Computed values

2H-MoSe2 (P63/mmc) with V on 4.17% of the Mo sites (6.7×10²⁰ cm⁻³), bulk layered crystal, periodic array of neutral dopants, at the undoped r2SCAN+rVV10 lattice, no spin-orbit coupling
functional: r²SCAN on r²SCAN+rVV10 geometries
remark: the same calculation in HSE06 missed its lab check; the sampled k-points may miss some valleys
m*_opt (undoped host + jellium, same hole concentration): 1.00 m_e
unscreened intraband plasma energy ħω_p of the undoped host cell charged with an equal number of holes in jellium: 0.961 eV

Zr-doped α-Ga2O3 (R-3c) with 3.12% of the Ga sites substituted (1.3×10²¹ cm⁻³), periodically repeated neutral dopants, lattice constants fixed at the undoped r2SCAN values, no SOC
functional: HSE06 on r²SCAN geometries
remark: this method missed its lab check
optical effective mass for the same electron doping modeled by a rigid Fermi-level shift in the undoped host: 0.422 m_e
unscreened plasma energy of the undoped host in the rigid-band approximation at the same electron concentration: 2.06 eV